Crystal & Symmetry & Case & Method & ⁶⁹Ga quadrupolar coupling constant CQ [MHz] & Voronoi spin population of the atom [electrons] \\
\hline
wurtzite GaN & P63mc & Fe on Ga's site next to Sc on Ga's site, charge +1, spin 2, about C1 symmetry, nucleus: Ga with 4 N at 1.93 to 2.00 Å, 3.18 Å from the atom with the most spin & DD-PBE0 on HSE06 geometries & 19.6 & 0.012 \\